Relaxed structures from a DFT study of interstitial Li at the 90° Shockley partial in C (Fd-3m)

They can include metastable forms and reference structures, such as a clean host or a free molecule. Learned potentials proposed many of the starting structures, and made any amorphous part.

The defect in the dipole's cell (C576Li, charge -2, net moment 1 μB), relaxed in r2SCAN:
577
Lattice="12.3639 -12.4029 0.0097 13.8274 12.4029 -0.0127 0 0 10.0687" pbc="T T T"
C 12.942 -10.569 0.02
C 14.348 -10.038 0.02
C 9.933 -8.521 0.012
C 14.284 -8.494 0.014
C 11.375 -7.99 0.012
C 15.704 -7.962 0.01
C 6.923 -6.48 0.012
C 11.346 -6.439 0.01
C 15.687 -6.438 0.007
C 8.398 -5.934 0.004
C 12.8 -5.925 0.009
C 12.815 -4.381 0.007
C 17.133 -4.419 0.004
C 5.402 -3.857 0.003
C 14.276 -3.876 0.004
C 18.571 -3.935 0.014
C 9.895 -3.846 0.005
C 18.59 -2.428 0.012
C 22.815 -2.395 0.019
C 9.954 -2.291 0.007
C 14.339 -2.334 0
C 2.365 -1.818 0.019
C 11.469 -1.791 0.005
C 2.206 -0.249 0.037
C 11.618 -0.245 0.014
C 22.645 0.203 0.01
C 0.724 0.263 0.023
C 4.986 0.315 0.048
C 13.098 0.258 -0.001
C 13.238 1.806 0.001
C 22.433 1.778 0.024
C 4.839 1.892 0.009
C 8.995 1.932 0.018
C 10.425 2.38 0.005
C 19.254 3.806 -0.005
C 10.481 3.907 0.005
C 14.805 3.857 -0.003
C 20.766 4.328 0.007
C 11.927 4.399 0.002
C 16.291 4.36 -0.005
C 11.95 5.932 0.004
C 16.314 5.917 -0.002
C 7.636 5.956 -0.002
C 13.397 6.443 0.002
C 17.787 6.435 -0.001
C 9.075 6.453 0.013
C 9.066 7.969 0.026
C 13.381 7.985 0.003
C 17.768 8.002 -0.003
C 10.494 8.483 0.007
C 14.822 8.505 0.001
C 14.761 10.051 0.004
C 11.854 10.555 0.001
C 20.002 -1.92 0.064
C 20.032 -0.442 0.115
C 8.771 0.448 0.174
C 7.273 0.458 0.843
C 19.326 0.18 1.095
C 6.947 1.946 1.14
C 7.661 -3.822 1.234
C 7.672 -2.238 1.204
C 9.258 -1.743 1.249
C 17.985 -0.373 1.219
C 15.262 0.235 1.238
C 19.548 1.609 1.226
C 15.421 1.781 1.248
C 16.938 2.268 1.241
C 8.325 2.479 1.248
C 5.484 4.462 1.232
C 10.786 -10.585 1.278
C 12.199 -10.051 1.278
C 12.121 -8.504 1.273
C 16.429 -8.469 1.263
C 9.174 -8.01 1.272
C 13.552 -7.982 1.272
C 9.146 -6.446 1.266
C 13.527 -6.441 1.268
C 17.841 -6.435 1.255
C 6.18 -5.955 1.267
C 10.61 -5.921 1.269
C 14.968 -5.928 1.266
C 19.283 -5.945 1.265
C 6.17 -4.359 1.259
C 10.62 -4.365 1.267
C 14.983 -4.397 1.264
C 19.284 -4.443 1.275
C 12.099 -3.86 1.267
C 16.427 -3.902 1.262
C 20.707 -3.922 1.307
C 16.476 -2.374 1.258
C 20.692 -2.395 1.332
C 3.134 -2.326 1.278
C 12.163 -2.315 1.266
C 17.91 -1.903 1.26
C 22.112 -1.886 1.286
C 4.593 -1.766 1.285
C 13.648 -1.81 1.261
C 22.099 -0.406 1.252
C 13.777 -0.264 1.255
C 4.443 -0.202 1.346
C 9.511 -0.191 1.311
C 24.773 0.249 1.265
C 2.903 0.29 1.309
C 10.964 0.282 1.282
C 11.094 1.834 1.267
C 2.724 1.854 1.272
C 12.555 2.33 1.263
C 21.758 2.28 1.268
C 4.107 2.404 1.262
C 17.015 3.826 1.251
C 21.546 3.801 1.262
C 12.629 3.874 1.261
C 8.345 3.965 1.258
C 18.522 4.324 1.258
C 9.781 4.434 1.262
C 14.095 4.379 1.258
C 9.795 5.948 1.267
C 14.121 5.925 1.259
C 18.53 5.91 1.258
C 11.233 6.449 1.263
C 15.583 6.438 1.258
C 11.22 7.977 1.265
C 15.566 7.991 1.259
C 12.648 8.498 1.262
C 17.022 8.521 1.259
C 12.593 10.04 1.262
C 14.009 10.568 1.261
C 13.873 12.139 1.263
Li 20.812 0.638 2.035
C 7.369 -0.16 2.316
C 6.208 2.472 2.436
C 12.946 -10.568 2.54
C 14.351 -10.035 2.539
C 9.935 -8.521 2.535
C 14.286 -8.494 2.531
C 11.377 -7.99 2.533
C 15.706 -7.967 2.526
C 6.92 -6.487 2.522
C 11.347 -6.44 2.528
C 15.688 -6.442 2.524
C 8.395 -5.934 2.519
C 12.801 -5.925 2.527
C 17.122 -5.936 2.518
C 12.816 -4.382 2.525
C 17.131 -4.426 2.522
C 8.394 -4.348 2.511
C 18.57 -3.953 2.527
C 14.277 -3.876 2.523
C 5.434 -3.829 2.522
C 9.889 -3.84 2.525
C 18.579 -2.467 2.539
C 22.827 -2.401 2.538
C 9.938 -2.281 2.53
C 14.339 -2.335 2.52
C 5.393 -2.227 2.516
C 2.358 -1.82 2.533
C 11.462 -1.788 2.531
C 15.797 -1.842 2.515
C 7.019 -1.703 2.451
C 15.918 -0.294 2.504
C 24.119 -0.282 2.541
C 2.202 -0.248 2.544
C 11.611 -0.244 2.545
C 17.371 0.166 2.479
C 22.656 0.189 2.503
C 0.731 0.263 2.533
C 13.102 0.259 2.529
C 17.606 1.72 2.541
C 13.242 1.806 2.521
C 22.446 1.788 2.514
C 4.814 1.942 2.528
C 8.963 1.881 2.516
C 19.154 2.172 2.527
C 14.729 2.309 2.514
C 23.866 2.329 2.541
C 10.41 2.357 2.523
C 19.253 3.772 2.52
C 10.473 3.897 2.52
C 14.808 3.856 2.515
C 6.204 3.97 2.473
C 20.765 4.313 2.512
C 11.924 4.393 2.519
C 16.296 4.358 2.512
C 7.632 4.461 2.508
C 11.948 5.928 2.52
C 16.318 5.919 2.514
C 7.637 5.963 2.519
C 13.396 6.44 2.518
C 17.796 6.438 2.514
C 9.077 6.453 2.526
C 9.072 7.966 2.54
C 13.381 7.982 2.519
C 17.779 8.017 2.514
C 10.499 8.48 2.53
C 14.82 8.502 2.518
C 14.759 10.049 2.519
C 11.864 10.55 2.526
C 8.819 0.317 2.552
C 19.953 -1.906 2.669
C 5.035 0.444 2.7
C 19.598 -0.496 3.116
C 6.523 0.453 3.377
C 18.134 -0.455 3.629
C 6.851 1.934 3.671
C 10.791 -10.587 3.805
C 12.202 -10.052 3.804
C 12.122 -8.505 3.794
C 16.428 -8.463 3.79
C 9.17 -8.014 3.788
C 13.552 -7.982 3.791
C 9.14 -6.45 3.782
C 13.527 -6.442 3.787
C 17.844 -6.435 3.774
C 6.18 -5.957 3.78
C 10.608 -5.925 3.784
C 14.968 -5.929 3.784
C 19.284 -5.942 3.787
C 6.17 -4.362 3.777
C 10.619 -4.369 3.783
C 14.984 -4.399 3.782
C 19.29 -4.439 3.795
C 12.1 -3.862 3.783
C 16.427 -3.906 3.78
C 20.726 -3.949 3.819
C 7.656 -3.823 3.768
C 16.474 -2.385 3.78
C 3.124 -2.335 3.784
C 12.166 -2.317 3.783
C 7.664 -2.235 3.751
C 17.902 -1.936 3.772
C 22.1 -1.894 3.79
C 4.561 -1.768 3.78
C 13.651 -1.811 3.779
C 9.219 -1.743 3.808
C 13.784 -0.265 3.781
C 21.987 -0.325 3.769
C 4.294 -0.195 3.843
C 15.265 0.235 3.767
C 24.795 0.246 3.79
C 2.853 0.284 3.813
C 10.914 0.289 3.817
C 11.084 1.834 3.786
C 15.416 1.783 3.779
C 2.72 1.858 3.791
C 12.553 2.328 3.779
C 16.925 2.273 3.775
C 21.61 2.286 3.789
C 4.108 2.419 3.789
C 8.29 2.398 3.758
C 17.014 3.829 3.772
C 21.533 3.834 3.778
C 8.328 3.928 3.766
C 12.628 3.873 3.778
C 18.522 4.324 3.773
C 9.772 4.415 3.776
C 14.095 4.378 3.775
C 5.487 4.458 3.752
C 9.79 5.936 3.782
C 14.121 5.923 3.776
C 18.531 5.909 3.772
C 11.233 6.439 3.779
C 15.583 6.435 3.774
C 11.223 7.963 3.781
C 15.565 7.988 3.775
C 12.651 8.492 3.78
C 17.018 8.516 3.773
C 12.6 10.033 3.78
C 14.016 10.565 3.782
C 13.893 12.138 3.786
C 20.718 -2.449 3.852
C 9.363 -0.195 3.857
C 20.138 1.705 3.852
C 20.5 0.155 4.038
C 6.431 -0.179 4.831
C 15.707 -7.96 5.045
C 6.92 -6.475 5.042
C 11.342 -6.442 5.045
C 15.69 -6.434 5.042
C 8.394 -5.935 5.037
C 12.799 -5.926 5.044
C 17.13 -5.927 5.036
C 8.399 -4.356 5.027
C 12.815 -4.382 5.042
C 17.144 -4.408 5.04
C 5.402 -3.857 5.036
C 14.279 -3.875 5.04
C 9.893 -3.847 5.039
C 22.829 -2.418 5.047
C 5.345 -2.298 5.029
C 9.954 -2.291 5.041
C 14.343 -2.332 5.037
C 11.468 -1.792 5.04
C 15.811 -1.838 5.029
C 6.797 -1.729 4.963
C 15.974 -0.293 4.999
C 24.109 -0.288 5.036
C 11.618 -0.245 5.049
C 17.522 0.182 4.957
C 22.657 0.185 5.011
C 13.1 0.258 5.035
C 17.676 1.729 5
C 13.239 1.806 5.038
C 22.385 1.756 5.049
C 4.84 1.892 5.043
C 19.259 2.223 5.049
C 14.725 2.31 5.032
C 23.828 2.325 5.048
C 10.423 2.38 5.039
C 6.21 2.452 4.968
C 19.264 3.802 5.035
C 10.481 3.907 5.038
C 14.807 3.857 5.033
C 6.2 3.958 5.001
C 20.76 4.338 5.034
C 7.631 4.449 5.023
C 11.927 4.399 5.036
C 16.296 4.358 5.031
C 11.951 5.93 5.038
C 16.316 5.916 5.032
C 7.637 5.952 5.031
C 9.079 6.442 5.045
C 13.398 6.441 5.036
C 17.789 6.432 5.031
C 13.383 7.982 5.038
C 17.769 8.001 5.03
C 10.502 8.466 5.039
C 14.823 8.503 5.036
C 14.763 10.049 5.04
C 11.863 10.542 5.037
C 12.947 -10.568 5.062
C 14.352 -10.037 5.059
C 9.92 -8.528 5.051
C 14.287 -8.492 5.05
C 11.37 -7.994 5.05
C 18.592 -3.922 5.052
C 18.628 -2.394 5.059
C 2.367 -1.818 5.056
C 2.212 -0.249 5.078
C 0.734 0.262 5.066
C 4.987 0.314 5.083
C 8.994 1.932 5.051
C 9.075 7.949 5.059
C 20.082 -1.932 5.153
C 8.77 0.448 5.208
C 20.433 -0.451 5.473
C 7.273 0.458 5.877
C 7.672 -2.237 6.238
C 21.915 -0.445 6.164
C 6.947 1.945 6.174
C 10.764 -10.589 6.314
C 12.19 -10.053 6.314
C 12.117 -8.506 6.309
C 16.431 -8.469 6.297
C 9.153 -8.033 6.306
C 13.551 -7.982 6.307
C 9.13 -6.457 6.3
C 13.527 -6.441 6.303
C 17.842 -6.437 6.289
C 19.284 -5.952 6.299
C 6.18 -5.949 6.301
C 10.603 -5.93 6.303
C 14.971 -5.925 6.3
C 19.289 -4.454 6.31
C 6.17 -4.356 6.292
C 10.615 -4.369 6.301
C 14.988 -4.392 6.298
C 20.721 -3.967 6.347
C 12.097 -3.863 6.301
C 16.438 -3.893 6.296
C 7.66 -3.821 6.268
C 16.494 -2.357 6.29
C 3.134 -2.326 6.312
C 12.162 -2.316 6.3
C 17.945 -1.881 6.296
C 22.121 -1.944 6.311
C 4.594 -1.766 6.319
C 13.649 -1.81 6.294
C 9.257 -1.743 6.283
C 13.781 -0.265 6.286
C 18.081 -0.323 6.253
C 9.509 -0.19 6.345
C 15.276 0.237 6.268
C 24.756 0.243 6.3
C 2.907 0.29 6.345
C 10.962 0.282 6.315
C 11.091 1.834 6.301
C 15.43 1.781 6.281
C 2.727 1.854 6.308
C 21.549 2.212 6.308
C 12.551 2.331 6.296
C 16.966 2.27 6.279
C 4.11 2.403 6.296
C 8.325 2.478 6.282
C 17.024 3.829 6.286
C 21.497 3.809 6.295
C 12.628 3.874 6.295
C 8.345 3.963 6.292
C 18.526 4.331 6.296
C 9.782 4.43 6.297
C 14.094 4.38 6.292
C 5.484 4.461 6.266
C 9.797 5.941 6.303
C 14.121 5.925 6.293
C 18.531 5.915 6.292
C 11.234 6.445 6.299
C 15.584 6.438 6.291
C 11.222 7.971 6.302
C 15.566 7.991 6.294
C 12.649 8.494 6.298
C 17.022 8.521 6.292
C 12.593 10.034 6.298
C 14.008 10.565 6.298
C 13.869 12.136 6.301
C 20.718 -2.475 6.385
C 4.445 -0.202 6.381
C 19.894 1.695 6.354
C 19.542 0.157 6.479
C 7.369 -0.16 7.351
C 8.394 -4.346 7.545
C 14.341 -2.333 7.55
C 15.802 -1.837 7.544
C 7.019 -1.702 7.485
C 15.925 -0.288 7.528
C 24.053 -0.29 7.537
C 17.387 0.181 7.499
C 22.519 0.198 7.514
C 13.239 1.807 7.55
C 14.724 2.31 7.541
C 6.209 2.471 7.471
C 14.807 3.858 7.546
C 6.204 3.968 7.507
C 16.296 4.363 7.545
C 7.632 4.458 7.543
C 16.317 5.922 7.547
C 17.795 6.444 7.549
C 17.778 8.02 7.548
C 12.944 -10.569 7.57
C 14.35 -10.036 7.571
C 9.914 -8.531 7.564
C 14.285 -8.494 7.564
C 11.368 -7.997 7.564
C 15.706 -7.968 7.56
C 6.919 -6.475 7.56
C 11.341 -6.445 7.561
C 15.688 -6.442 7.557
C 8.392 -5.931 7.555
C 12.798 -5.928 7.56
C 17.122 -5.937 7.551
C 12.815 -4.383 7.558
C 17.132 -4.427 7.554
C 18.57 -3.959 7.558
C 14.278 -3.875 7.555
C 5.434 -3.827 7.557
C 9.887 -3.84 7.559
C 18.585 -2.473 7.563
C 22.822 -2.398 7.578
C 9.937 -2.281 7.563
C 5.393 -2.226 7.55
C 2.357 -1.821 7.567
C 11.461 -1.788 7.563
C 2.201 -0.249 7.577
C 11.609 -0.243 7.576
C 0.727 0.262 7.564
C 8.818 0.317 7.587
C 13.099 0.26 7.558
C 17.636 1.732 7.558
C 22.352 1.758 7.551
C 4.815 1.942 7.562
C 8.962 1.881 7.551
C 19.249 2.233 7.599
C 23.814 2.319 7.552
C 10.409 2.357 7.557
C 19.258 3.808 7.573
C 10.472 3.896 7.556
C 20.759 4.338 7.558
C 11.923 4.393 7.554
C 11.948 5.928 7.556
C 7.637 5.957 7.554
C 9.079 6.443 7.567
C 13.396 6.44 7.554
C 9.074 7.947 7.582
C 13.38 7.982 7.555
C 10.497 8.475 7.568
C 14.82 8.502 7.553
C 14.757 10.048 7.554
C 11.852 10.549 7.556
C 19.971 -1.942 7.659
C 5.036 0.444 7.735
C 19.661 -0.447 7.895
C 6.523 0.453 8.412
C 18.106 -0.45 8.652
C 6.851 1.934 8.706
C 10.775 -10.587 8.819
C 12.194 -10.054 8.821
C 12.118 -8.507 8.822
C 16.427 -8.464 8.823
C 9.167 -8.014 8.822
C 13.55 -7.983 8.822
C 9.139 -6.449 8.816
C 13.526 -6.443 8.819
C 17.842 -6.438 8.808
C 6.179 -5.952 8.819
C 10.607 -5.925 8.818
C 14.967 -5.93 8.816
C 19.282 -5.945 8.82
C 6.17 -4.36 8.813
C 10.618 -4.368 8.816
C 14.982 -4.399 8.814
C 19.283 -4.444 8.828
C 12.099 -3.862 8.816
C 16.425 -3.906 8.811
C 7.657 -3.822 8.804
C 16.472 -2.381 8.805
C 3.124 -2.335 8.818
C 12.165 -2.317 8.815
C 7.665 -2.235 8.786
C 17.905 -1.935 8.793
C 22.078 -1.877 8.834
C 4.561 -1.767 8.815
C 13.649 -1.811 8.809
C 9.219 -1.743 8.843
C 13.778 -0.264 8.806
C 21.945 -0.305 8.81
C 15.25 0.238 8.788
C 24.758 0.248 8.801
C 2.852 0.284 8.845
C 11.084 1.834 8.82
C 15.407 1.786 8.795
C 2.719 1.857 8.823
C 12.552 2.328 8.811
C 16.912 2.281 8.787
C 21.597 2.289 8.838
C 4.107 2.418 8.822
C 8.29 2.398 8.793
C 17.009 3.838 8.802
C 21.531 3.838 8.817
C 8.328 3.928 8.802
C 12.627 3.873 8.811
C 18.517 4.347 8.813
C 9.772 4.415 8.814
C 14.094 4.378 8.808
C 5.486 4.457 8.786
C 9.79 5.936 8.821
C 14.12 5.924 8.81
C 18.527 5.92 8.808
C 11.231 6.441 8.816
C 15.582 6.437 8.808
C 11.219 7.969 8.82
C 15.564 7.989 8.809
C 12.647 8.496 8.815
C 17.017 8.517 8.808
C 12.593 10.039 8.815
C 14.01 10.567 8.812
C 13.874 12.138 8.803
C 20.717 -3.946 8.85
C 20.695 -2.441 8.877
C 4.294 -0.195 8.877
C 9.364 -0.195 8.891
C 20.487 0.184 8.94
C 10.914 0.289 8.85
C 20.123 1.727 8.867
C 6.43 -0.179 9.865
C 6.797 -1.729 9.997
C 15.936 -0.294 10.022
C 17.439 0.174 9.98
C 17.618 1.738 10.001
C 19.182 2.238 10.043
C 6.21 2.452 10.003
C 6.199 3.959 10.036
C 17.123 -5.932 10.069
C 8.4 -4.356 10.061
C 5.345 -2.298 10.063
C 15.8 -1.84 10.059
C 24.103 -0.277 10.058
C 14.722 2.31 10.062
C 23.856 2.33 10.059
C 7.631 4.451 10.058
